Calculated properties

| crystal | system | theory | remark | oxygen-17 quadrupolar coupling C_Q [MHz] |
|---|---|---|---|---|
| a-InGaZnO₄ (cooling rate 3 K/ps) | O atom (bonded to 2 In and 2 Zn at 1.97 to 2.30 Å), pristine structure from quench run 3 | LAK on r2SCAN geometries | such values missed their lab check; a learned potential made the glass | 2.16 |